Within rMGGAC, GaBNAs (space group P-6m2) is found to have a hole effective mass (harmonic mean over directions) of 0.223 mₑ.
SrCaMgSe3 (space group C2/c) was studied in DFT-r2SCAN, where its hole effective mass (harmonic mean over directions) equals 0.451 mₑ and its highest Gamma-point phonon wavenumber of the calculated cell equals 248.8 cm⁻¹.
Within DFT-r2SCAN, Al6BP7 (space group R3m) is found to have a hole effective mass (harmonic mean over directions) of 0.382 mₑ.
Within DFT-PBEsol, Li2SrGeSe2S2 (space group Fmm2) is found to have a hole effective mass (harmonic mean over directions) of 0.679 mₑ, an arithmetic mean of the Voigt and Reuss shear moduli of 21.51 GPa, a VRH-averaged elastic modulus E of 54.49 GPa, a polycrystalline Poisson's ratio ν (Hill average) of 0.267 and a polycrystalline P-wave velocity of 4.232 km s⁻¹.
Within mTASK, GaB3N4 (space group Cm) is found to have a hole effective mass (harmonic mean over directions) of 0.770 mₑ.
MgCdZn4Se2Te4 (space group C222) was studied in optB86b-vdW, where its hole effective mass (harmonic mean over directions) equals 0.216 mₑ.
ZnHfO3 (space group R-3) was studied in LDA (VWN) (remark: doubtful), where its hole effective mass (harmonic mean over directions) equals 1.569 mₑ.
Within DFT (LDA), PtSeBr2 (space group P21/m) is found to have a hole effective mass (harmonic mean over directions) of 1.181 mₑ.
Within DFT-PBEsol, ZrRuAl2 (space group F-43m) is found to have a hole effective mass (harmonic mean over directions) of 0.451 mₑ, an arithmetic mean of the Voigt and Reuss shear moduli of 41.90 GPa, a VRH-averaged elastic modulus E of 115.6 GPa, a C11 of 173.0 GPa and a C12 of 152.0 GPa.
Within MVS, Sc2AsPSe8 (space group P1) (remark: doubtful) is found to have a hole effective mass (harmonic mean over directions) of 0.609 mₑ.
Ga3Al2P3Sb2 (space group Imm2) was studied in r2SCAN+D3(BJ), where its hole effective mass (harmonic mean over directions) equals 0.262 mₑ.
BaTiN2 (space group I-42d) was studied in TASK, where its hole effective mass (harmonic mean over directions) equals 0.661 mₑ.
In4AlAs5 (space group I-4m2) was studied in HLE17 (remark: doubtful: the gap is so narrow that the bands may be inverted), where its hole effective mass (harmonic mean over directions) equals 0.052 mₑ.
Cs2TaOCl5 (space group I4mm) was studied in DFT-r2SCAN, where its hole effective mass (harmonic mean over directions) equals 2.011 mₑ.
Sn4ZrS4Se6 (space group P3m1) was studied in rVV10, where its hole effective mass (harmonic mean over directions) equals 0.646 mₑ, its arithmetic mean of the Voigt and Reuss shear moduli equals 18.67 GPa, its VRH-averaged elastic modulus E equals 47.62 GPa, its C11 equals 103.5 GPa and its C12 equals 29.18 GPa.
Within r2SCAN+D3(BJ), BaHfN2O8 (space group C2/m) (remark: doubtful) is found to have a hole effective mass (harmonic mean over directions) of 1.901 mₑ.